Calculated properties

When Ag at the symmetric Σ9 (114)[1-10] tilt GB in Mo (bcc) (substitutional at Mo site, 4.75 solute atoms/nm²) is calculated with r²SCAN, the shortest Ag-Mo distance is 2.76 Å, the Bader charge of the Ag solute is -0.32 e and the expansion normal to the boundary, relative to the clean one is 0.11 Å.